{"formula": "R-3m TlErS2(0001) on R-3m Ba2PCl(0001)", "xc": "r2SCAN+rVV10", "work of separation W_sep [J m⁻²]": 0.17, "smallest cross-interface atomic separation [Å]": 3.19, "interface dipole barrier [eV]": -0.18}
{"formula": "Fm-3m Al(111) on P2/c InTaO4(110)", "xc": "r2SCAN+rVV10", "smallest cross-interface atomic separation [Å]": 1.86, "interface dipole barrier [eV]": 0.69}
{"formula": "germanium(110) [Fd-3m]/InGaP2(112) [P-4m2] [zincblende (110)] heterojunction, coincidence cell 2", "xc": "r2SCAN+rVV10 with HSE06 band edges", "remark": "not checked against measurements", "VBO (Ge − InGaP2) [eV]": 0.95, "CBO (Ge − InGaP2) [eV]": -0.16}
{"formula": "a-HfSiO4 covered by crystalline Mo3TaC4, with 4.5 interfacial O atoms per nm²", "xc": "r2SCAN", "remark": "a learned potential made the glass; this method failed its lab check", "gate electrode EWF [eV]": 4.648}
{"formula": "film of Hf5Si3(10-10) [P63/mcm] on ytterbium(110) [Fm-3m]", "xc": "r2SCAN+rVV10", "work of separation W_sep [J m⁻²]": 2.38, "smallest cross-interface atomic separation [Å]": 2.94}
{"formula": "film of tantalum dioxide (100) [P42/mnm] on zinc tin antimonide (110) [I-42d]", "xc": "r2SCAN+rVV10", "smallest cross-interface atomic separation [Å]": 2.19, "interface dipole barrier [eV]": 0.00}
{"formula": "In0.0625Ga0.9375As0.6875P0.3125/In0.4375Ga0.5625As0.5P0.5 heterostructure, pseudomorphic on AlAs(001)", "xc": "HSE06+SOC", "CBO (In0.4375Ga0.5625As0.5P0.5 − In0.0625Ga0.9375As0.6875P0.3125) [eV]": -0.150, "VBO (In0.0625Ga0.9375As0.6875P0.3125 − In0.4375Ga0.5625As0.5P0.5) [eV]": 0.057, "calculated Eg(In0.0625Ga0.9375As0.6875P0.3125) [eV]": 1.438, "calculated Eg(In0.4375Ga0.5625As0.5P0.5) [eV]": 1.345}
{"formula": "film of Ti2AlN(0001) [P63/mmc] on KAs(010) [P212121]", "xc": "r2SCAN+rVV10", "remark": "this method failed a lab check: work of separation", "work of separation W_sep [J m⁻²]": 1.92}
{"formula": "Be5Au/AlGaN2(0001) Schottky junction", "xc": "r2SCAN with HSE06 band edges", "remark": "this method failed its lab check", "Ec − EF at the interface [eV]": -0.11, "EF − Ev at the interface [eV]": 4.29}
{"formula": "a-ZrO2 covered by crystalline Nb3ScN4, with 7 interfacial O atoms per nm²", "xc": "r2SCAN", "remark": "a learned potential made the glass", "separated-electrode WF [eV]": 5.361}
{"formula": "I-42m Cu2ZnGeS4(001) on F-43m ZnS(100)", "xc": "r2SCAN+rVV10", "work of separation W_sep [J m⁻²]": 1.39, "smallest cross-interface atomic separation [Å]": 2.26, "interface dipole barrier [eV]": -0.69}
{"formula": "a-ZrO2 covered by Zr3Ni", "xc": "r2SCAN with HSE06 band edges", "remark": "a learned potential made the glass; doubtful", "EF − Ev at the interface [eV]": 4.234}
{"formula": "platinum(111) coating on beryllium aluminate (101)", "xc": "r2SCAN+rVV10", "equilibrium interfacial distance d0 [Å]": 1.64}
{"formula": "Pnma Sb2Se3(100) on C2/m As2Te3(001)", "xc": "r2SCAN+rVV10", "work of separation W_sep [J m⁻²]": 0.25, "smallest cross-interface atomic separation [Å]": 3.15, "interface dipole barrier [eV]": -0.08}
{"formula": "film of platinum(100) [Fm-3m] on copper(I) sulfide (101) [P43212]", "xc": "r2SCAN+rVV10", "remark": "this method failed a lab check: work of separation", "work of separation W_sep [J m⁻²]": 2.82}
{"formula": "vanadium/InGaP2(001) Schottky junction", "xc": "r2SCAN", "interfacial energy σ [J m⁻²]": -0.47}